First-principles data

Q: What does r²SCAN give for Sr2OsH6 in Fm-3m?
A: The high-frequency dielectric constant ε_∞ (r2SCAN) is 3.98.

Q: What does DD-r2SCANH with spin-orbit coupling give for BiOS in I4/mmm?
A: The DD-r²SCANH direct–fundamental gap difference E_g,dir − E_g is 0.61 eV.

Task: estimate the r²SCAN result for ZnNi4O5 in C2/m.
Answer: compression modulus 212 GPa

Q: What does r2SCAN with independent particles and G0W0's gap give for MgSb2O6 in P42/mnm (gap: G0W0, wavelength: 589, thickness: 500)?
A: The polarization-dependent absorption edge shift is 0.81 eV, the α at λ = 589 nm is 0.00 per μm, the theoretical maximum solar cell efficiency for a film 500 nm thick is 0.0 %, the ion-clamped dielectric constant within the independent-particle approximation (IPA) is 3.44 and the Abbe number V_d is 46.4.

Q: What does r2SCANh give for ScInTe2 in R-3m?
A: The volume is 30.9 Å^3/atom.

Q: What does r2SCAN+U give for a neutral O vacancy in NaCa4Ti4TaSi5O25 in P1 (O-rich)?
A: The ΔE_f is 5.72 eV.

Task: estimate the GGA-PBEsol result for ScHf3S6 in C2/m.
Answer: compression modulus 77 GPa

Task: estimate the HSE result for In3VO6 in Ia-3.
Answer: largest atomic magnetic moment 1.59 μ_B and saturation magnetisation μ_0M_s 0.00 T

Task: estimate the r²SCAN result for Ho2Mo2C3 in C2/m (remark: 4f moments left out).
Answer: magnetic moment 0.00 μ_B/atom

Task: estimate the r²SCAN result for Mg2RhGe in P6_3/mmc.
Answer: calculated band-gap energy 0.00 eV

Task: estimate the r²SCAN result for the (112) surface of Sr3Si4 in Immm.
Answer: work function φ 3.04 eV

Task: estimate the r²SCAN result for the (110) surface of ThNiSi in I41md (no spin).
Answer: work function φ 3.52 eV